Computed values

formula	space group	case	functional	ΔE vs. the undeformed cell [meV per atom]	uniaxial stress (+ tensile, − compressive) [GPa]
trigonal Pb3S2Se	P-3m1	+1.5% strain applied along the [0001] axis	GGA-PBEsol	0.948	0.786
orthorhombic MnFe2Pt4Ni5	Pmmm	+2% strain along the [100] axis, no transverse cell relaxation	SevenNet-l3i5 (machine-learned potential)	4.328	5.297